PuSnOSe₂ [P4/nmm] by HSE06 hybrid DFT => computed band gap 0.0 eV
Na₃MnTi₂Te₆ [C2/m] by r²SCAN+rVV10 => field gradient Vzz (Mn) 2.51 ×10²¹ V/m², field gradient's asymmetry (Mn) 0.08, quadrupole coupling size (Mn) 20.0 MHz, highest NQR line (Mn) 6.00 MHz, field gradient Vzz (Ti) 2.60 ×10²¹ V/m², field gradient's asymmetry (Ti) 0.83